DFT results

With DFT (PBE), we obtain for GaIn₂BN₄ (space group Cm) (at 4 GPa) a longest distance from N to its first shell of neighbours of 2.124 Å and a change in volume of -2.817 %.

With DFT (PBEsol), we obtain for ordered Hf₁.₅Ti₀.₅N (space group Amm2) (+2.4% uniaxial strain along [001]) a longest distance from N to its first shell of neighbours of 2.259 Å and a mean transverse strain of -0.454 %.

With DFT (r2SCAN), we obtain for YInN₂ (space group P2₁/m) (-1.5% biaxial strain in the (010) plane) a longest distance from N to its first shell of neighbours of 2.444 Å and a strain normal to the (010) plane of 1.149 %.

With DFT (PBEsol), we obtain for Ta₂NS (space group Amm2) (+2.4% uniaxial strain along [010]) a longest distance from N to its first shell of neighbours of 2.291 Å and a mean transverse strain of -0.610 %.

Calculations on TaNb₄CN₄ (space group Amm2) (at 8 GPa) with DFT (r2SCAN) yield a longest distance from N to its first shell of neighbours of 2.254 Å and a change in volume of -2.331 %.

With DFT (PBE), we obtain for Nb₇MoN₈ (space group Pmm2) (-1.6% biaxial strain in the (010) plane) a longest distance from N to its first shell of neighbours of 2.224 Å and a strain normal to the (010) plane of 0.934 %.

Calculations on YSc3InN5 (space group Cm) (+1% biaxial strain in the (010) plane) with DFT (PBEsol) yield a longest distance from N to its first shell of neighbours of 2.473 Å and a strain normal to the (010) plane of -0.488 %.

Calculations on Sc₆InN₇ (space group Immm) (at 3 GPa) with DFT-LDA yield a longest distance from N to its first shell of neighbours of 2.290 Å and a change in volume of -1.304 %.

With DFT (PBEsol), we obtain for SnGe5N8 (space group Pm) (+2.4% biaxial strain in the (001) plane) a longest distance from N to its first shell of neighbours of 2.032 Å and a strain normal to the (001) plane of -1.949 %.

Calculations on TiMoN (space group Imma) (+0.5% uniaxial strain along [010]) with DFT (PBEsol) yield a longest distance from N to its first shell of neighbours of 2.139 Å and a mean transverse strain of -0.153 %.

Calculations on Sc3In2AlN6 (space group C2/m) (-2.4% biaxial strain in the (001) plane) with DFT (PBEsol) yield a longest distance from N to its first shell of neighbours of 2.323 Å and a strain normal to the (001) plane of 1.802 %.

With DFT (r2SCAN), we obtain for ZrNb₅N₆ (space group Cmmm) (at 12 GPa) a longest distance from N to its first shell of neighbours of 2.290 Å and a change in volume of -3.615 %.

With DFT (PBE), we obtain for YIn₂N₃ (space group Immm) (+1.6% biaxial strain in the (001) plane) a longest distance from N to its first shell of neighbours of 2.463 Å and a strain normal to the (001) plane of -0.830 %.

Calculations on ordered Sc₀.₇₅In₀.₂₅N (space group Cmmm) with DFT (PBEsol) yield a longest distance from N to its first shell of neighbours of 2.331 Å.

With PBE+D3(BJ), we obtain for B8N6PAs (space group Pmm2) (at 4.5 GPa) a longest distance from N to its first shell of neighbours of 1.592 Å and a change in volume of -9.452 %.

With DFT (PBE), we obtain for HfZr₂N₃ (space group P2/m) (-1.5% biaxial strain in the (001) plane) a longest distance from N to its first shell of neighbours of 2.310 Å and a strain normal to the (001) plane of 1.298 %.